Calculated properties

amorphous mixed oxide of indium, gallium and zinc in the atomic proportions 1:3:6, Ga atom (with a share of the trapped electrons; neighbours O at 1.88, 1.88 and 1.91 Å; nearest metal Ga at 2.53 Å; 1.62 Å from the defect) at an O vacancy (charge 0; the missing O was bonded to 1 In, 2 Ga and 1 Zn; nearest metals Ga at 1.6 Å, Ga at 1.7 Å, Zn at 1.8 Å, In at 2.8 Å and Ga at 3.2 Å)
functional: LAK on r2SCAN geometries
remark: such values missed their lab check; a learned potential made the glass
quadrupole coupling C_Q of ⁷¹Ga: -9.6 MHz
field-gradient asymmetry η: 0.60